Calculations on Pr2Rh3Si (R-3m, rhombohedral) with r2SCAN meta-GGA yield a permittivity at 633 nm (ε1) of 0.02 and a permittivity at 633 nm (ε2) of 25.